Computed values

compound	space group	theory	cell volume per atom [Å^3/atom]
LuCr2AlO6	R3	MACE-MPA-0+D3(BJ) (machine-learned potential)	10.5